* CuCl2(001) slab, ligand transfer Cl* + Al(CH3)3 → CH3* + AlCl(CH3)2, which hands CH3 to a top Cu atom (originally bonded to 4 Cl), 1.67 nm² supercell: r²SCAN+rVV10 (remark: a lower magnetic state may exist; its electronic state is in doubt) length of the new C-Cu bond in the product 1.96 Å